Computed values

With r2SCAN meta-GGA, we obtain for Cd$_7$Se$_5$Te$_2$ (space group R3m, rhombohedral) a volume of 30.6 Å³/atom. With mBEEF, we obtain for MnSn$_6$ (space group Cmcm, orthorhombic) (remark: doubtful: it includes the strain energy of another functional's geometry) a formation energy of 0.14 eV/atom. With DFT-LDA, we obtain for VMo3Au2 (space group P1) (on the lattice of Nb3VAu2) a density of states within about 0.2 eV of the Fermi level of 0.821 states/eV per atom. Calculations on CaSnO$_3$ (space group R$\bar{3}$, rhombohedral) (+0.75% shear strain between [1-100] and [11-20]) with DFT (PBEsol) yield an onset of strong absorption (10 per μm) of 4.049 eV, a reflectance at 589 nm of 12.26 %, a refractive index at 589 nm of 2.078, an extinction coefficient at 589 nm of 0.000, a refractive index at 193 nm of 2.429 and an extinction coefficient at 193 nm of 0.535. With r2SCAN meta-GGA, we obtain for Mg$_3$PN$_3$ (space group P6$_3$/mmc, hexagonal) (at 6 GPa) a lattice constant a of 3.452 Å, a lattice constant c of 16.68 Å, a density of 2.815 g/cm³, a mean distance to the nearest neighbour of 1.841 Å, a shortest distance from N to its first shell of neighbours of 1.621 Å and a longest distance from N to its first shell of neighbours of 2.021 Å. With DFT (PBEsol), we obtain for CoAuPd4Sn6 (space group P-3m1) a volume of 19.6 Å³/atom. Calculations on HfRh4Ag2Si (space group P4/mmm) with MACE-MPA-0 (machine-learned potential) yield a formation energy of -0.40 eV/atom. Calculations on MgCu$_2$SnTe$_4$ (space group I$\bar{4}$2m, tetragonal) with PET-OMat-S+D3(BJ) (machine-learned potential) yield an elastic constant C44 of 23.12 GPa, a Poisson's ratio (Hill average) of 0.351, a longitudinal speed of sound in a polycrystal of 3.588 km/s, a transverse speed of sound in a polycrystal of 1.719 km/s and an elastic Debye temperature of 186.8 K. Calculations on ordered SnSe$_{0.75}$Te$_{0.25}$ (space group Cmmm, orthorhombic) (-2.4% biaxial strain in the (010) plane) with DFT (PBEsol) yield an energy relative to the unstrained cell of 16.42 meV/atom and a mean in-plane stress, positive in tension of -4.231 GPa. With DFT-LDA, we obtain for TaRh$_5$ (space group Cmmm, orthorhombic) (remark: doubtful: it includes the strain energy of another functional's geometry) a formation energy of -0.38 eV/atom. Calculations on SnPdTe$_3$Se (space group P3m1, trigonal) (-0.75% biaxial strain in the (0001) plane) with DFT (PBEsol) yield a volume of 25.3 Å³/atom. With r2SCAN meta-GGA, we obtain for Ti4NbCu3 (space group P4/mmm) a formation energy of -0.04 eV/atom. With WC, we obtain for Pt2NiCu9 (space group Cmmm) (+3% biaxial strain in the (001) plane) a density of states within about 0.4 eV of the Fermi level of 0.558 states/eV per atom. Calculations on TiMo$_2$Si$_3$C$_6$ (space group P3m1, trigonal) with PET-OMat-S (machine-learned potential) yield an elastic constant C44 of 37.19 GPa, a Poisson's ratio (Hill average) of 0.344, a longitudinal speed of sound in a polycrystal of 7.735 km/s, a transverse speed of sound in a polycrystal of 3.771 km/s and an elastic Debye temperature of 554.7 K. With mBEEF, we obtain for C$_6$H$_2$B$_2$F$_2$Se$_4$ (space group P$\bar{1}$, triclinic) (remark: doubtful) a hole mass (harmonic mean over directions) of 1.794 m_e. Calculations on ScSb$_3$Se$_4$TeS (space group Pm, monoclinic) (at 4.5 GPa) with rev-vdW-DF2 yield a volume of 24.7 Å³/atom.